When rhombohedral SnZnCuCrVMg (R-3m, #166) is calculated with r2SCAN meta-GGA, the mean atomic volume is 16.5 Å^3/atom.

When monoclinic Ga4Si (P2/c, #13) is calculated with r2SCAN meta-GGA, the enthalpy of formation is 0.03 eV/atom.

We ran r2SCAN meta-GGA on tetragonal AlFe2LiSi2 (P4mm, #99) and found that its maximum magnetic moment on an individual atom is 2.27 μ_B, its μ_0M_s is 0.60 T, its magnitude of the spin polarisation P at the Fermi energy is 29 % and its min(E_non-FM) − E_FM is 20 meV per magnetic atom.

We ran r²SCAN+rVV10 on triclinic Bi2PN (P1, #1) and found that its mean atomic volume is 24.4 Å^3/atom.

We ran r2SCAN meta-GGA on monoclinic Rh3ScO6 (Pc, #7) (spin polarization neglected) and found that its mean atomic volume is 10.4 Å^3/atom.

We ran r2SCAN meta-GGA on a (1 0 0) slab of tetragonal CrNb4C4 (I4/m, #87) and found that its surface energy is 2.32 J m-2.

We ran r2SCAN meta-GGA on NbVC2 (R-3m) (remark: the magnetic order is undecided) and found that its maximum magnetic moment on an individual atom is 0.32 μ_B, its μ_0M_s is 0.00 T, its magnitude of the spin polarisation P at the Fermi energy is 0.00 % and its min(E_non-FM) − E_FM is -1 meV per magnetic atom.

When triclinic MoMg3O6 (P-1, #2) (spin polarization neglected) is calculated with r²SCAN+U, the theoretical density is 4.18 g/cm³.

We ran r2SCAN meta-GGA on a (1 0 0) slab of cubic TaTi3C4 (Pm-3m, #221) and found that its surface energy is 1.75 J m-2.

We ran r2SCAN meta-GGA on triclinic MoNaSi2O6 (P-1, #2) and found that its shear modulus μ is 71 GPa and its elastic modulus is 180 GPa.

When tetragonal Pb2HgLi (P4mm, #99) is calculated with r2SCAN meta-GGA, the mean atomic volume is 24.8 Å^3/atom.

When Co2Sb2Se5 (Pmn21) is calculated with r²SCAN+rVV10, the net magnetization is 0.00 Bohr magnetons per atom.

When trigonal SrSi8 (P-3m1, #164) is calculated with r2SCAN meta-GGA, the net magnetization is 0.00 Bohr magnetons per atom.

When chalcopyrite lithium indium telluride (I-42d, #122) is calculated with HSE06 hybrid DFT, the theoretical E_g^dir is 2.32 eV. Experimentally, it has a band gap of 1.5 eV (tetragonal, direct).

We ran r2SCAN meta-GGA on Li2BaFeAlAs2P (Pmmn) and found that its shear modulus μ is 38 GPa and its elastic modulus is 92 GPa.

When Tl2Si2O7 (C2/m) is calculated with r2SCAN meta-GGA, the net magnetization is 0.00 Bohr magnetons per atom.

When trigonal Bi2Ge2S5 (P-3m1, #164) is calculated with r²SCAN+rVV10, the theoretical E_g^dir is 0.79 eV.

We ran r2SCAN meta-GGA on tetragonal Hg2Mn4Sr2BaAs4 (I4/mmm, #139) and found that its mean atomic volume is 24.4 Å^3/atom.

We ran r2SCAN meta-GGA on orthorhombic silver aluminum telluride (Pmc2_1, #26) and found that its theoretical density is 5.27 g/cm³, its decomposition energy (negative if stable) is 17 meV atom⁻¹ and its cohesion energy is 3.17 eV/atom.

We ran r2SCAN meta-GGA on rhombohedral MoW2MgN6 (R3m, #160) and found that its net magnetization is 0.00 Bohr magnetons per atom.

When triclinic Ir2O3F (P-1, #2) is calculated with r2SCAN meta-GGA (remark: the magnetic order is undecided), the maximum magnetic moment on an individual atom is 0.12 μ_B, the μ_0M_s is 0.03 T, the magnitude of the spin polarisation P at the Fermi energy is 0.00 % and the min(E_non-FM) − E_FM is 0.0 meV per magnetic atom.

When cubic RhAcO3 (Pm-3m, #221) is calculated with r2SCAN meta-GGA (remark: the crystal is unstable), the negative of the reaction energy for O2 uptake is 3.42 eV per molecule.

When tetragonal ScSiO3 (P4_12_12, #92) is calculated with r2SCAN meta-GGA, the enthalpy of formation is -3.20 eV/atom.

We ran r²SCAN+rVV10 on a (2 1 1) slab of tetragonal barium sulfate (P4/nmm, #129) and found that its surface energy is 0.31 J m-2.